When S substitution for Ni at the (110) TB in MnP-type NiSi (A = 0.68 nm² per solute) is calculated with RPBE (remark: not checked against measurements), the solute binding energy at the most stable site relative to a substitutional site in bulk NiSi, negative if bound is -0.50 eV.